DFT results

Sn2Ga2In7 in C2/m was studied in DFT-r2SCAN (remark: elastically unstable), where its elastic stiffness constant C44 equals -3.2 GPa, its elastic stiffness constant C55 equals 6.7 GPa, its elastic stiffness constant C66 equals 1.9 GPa, its elastic stiffness constant C15 equals 2.4 GPa, its elastic stiffness constant C25 equals 9.1 GPa and its elastic stiffness constant C35 equals -1.8 GPa.